{"compound": "yttrium on the nitrogen site in freestanding monolayer h-BN", "method": "r2SCAN+rVV10", "remark": "the conduction band edge is a weakly bound state; such values missed their lab check", "transition level below conduction band (+2/+1) [eV]": 6.19}
{"compound": "gaseous TeCl(NH2)", "method": "PBE0-D3(BJ)", "Te-Cl distance (centre to ligand) [Å]": 2.362, "Te-N distance (centre to ligand) [Å]": 1.970, "intrinsic atomic orbital charge on the central Te [e]": 0.62, "Bader charge on the central Te [e]": 0.92}
{"compound": "IGZO", "space_group": "P2/m", "system": "Se(O), cation-ordered model, O sublattice site surrounded by 2 Ga + 2 Zn at 2.03 Å on average, spin moment 1 μB at charge +1 and 0 μB at charge 0, higher-energy local minimum at charge 0", "method": "r2SCAN + one-dimensional multiphonon theory with HSE06 coupling", "remark": "one charge is never the lowest (negative U); other routes probably dominate; depends on where the coupling is taken; such values missed their lab check badly, and real capture can be far faster", "direct multiphonon capture cross-section at 300 K (electron capture at charge +1) [cm²]": 8.1e-17}
{"compound": "AlMe2Cl adsorbed on bare Ru(10-10)", "system": "coverage 1.09 per nm², intact", "method": "r2SCAN+rVV10", "remark": "this method missed its lab check; at best metastable, as a reacted form is lower in r2SCAN+rVV10", "adsorption energy (against half a free [AlMe2Cl]2 molecule) [eV]": -2.37}
{"compound": "gallium arsenide", "system": "Y(Ga), electrically neutral", "method": "r2SCAN + T-matrix and Boltzmann transport", "remark": "this method missed its lab check", "lattice thermal conductivity at 300 K (1e17 defects/cm³) [W/(m K)]": 42.4, "lattice thermal conductivity at 300 K (1e18 defects/cm³) [W/(m K)]": 41.1, "lattice thermal conductivity at 300 K (1e19 defects/cm³) [W/(m K)]": 34.8, "lattice thermal conductivity at 300 K (1e20 defects/cm³) [W/(m K)]": 21.4, "lattice thermal conductivity at 300 K (1e21 defects/cm³) [W/(m K)]": 9.09}
{"compound": "HZO", "space_group": "Pc", "system": "Fe(Hf), ordered phase of the alloy, minimum-energy defect configuration at each q", "method": "DFT (r2SCAN)", "remark": "not checked against measurements", "relaxation volume (charge -2, Fermi level at the valence band top) [Å³]": 3.4, "relaxation volume (charge -2, Fermi level at the conduction band bottom) [Å³]": -0.8}
{"compound": "α-quartz SiO2", "space_group": "P3221", "system": "S on O's site next to a vacancy of O, net spin 0 μB at charge 0 and 1 μB at charge -1", "method": "DD-r2SCAN", "remark": "the same atoms are lower as another defect; such values missed their lab check", "relaxation energy (charge 0, from the geometry of charge -1) [eV]": 1.85, "Huang Rhys factor (charge 0, from the geometry of charge -1)": 64, "effective phonon energy (charge 0, along the 0/-1 configuration coordinate) [meV]": 25, "relaxation energy (charge -1, from the geometry of charge 0) [eV]": 1.55, "Huang Rhys factor (charge -1, from the geometry of charge 0)": 50, "effective phonon energy (charge -1, along the 0/-1 configuration coordinate) [meV]": 26}
{"compound": "VO(OH)2–OVO(OH)2 + H2O (aqueous V–O cleavage, V2O5 cluster model)", "system": "+3 explicit H2O, pure H2O, hydrolysis", "method": "B3LYP-D4/C-PCM", "remark": "this method missed its lab check; the metal has fewer neighbors than in many solids, so may react far more easily than its film; the metal may hold too few waters; ωB97M-V's barriers on metals are below measured ones; forms with a further bridge, which can be much lower, were left out", "Gibbs energy rise at 25 °C (between the two points that set ωB97M-V's barrier) [kJ/mol]": 51.6}